Computed values

FeNb2S6 in C2/m, sheet, 2 layers / r²SCAN+rVV10 / average nearest-neighbor distance ⟨dNN⟩ 2.353 Å / thickness t measured between outermost atomic centres 9.585 Å / mean interlayer d-spacing 5.981 Å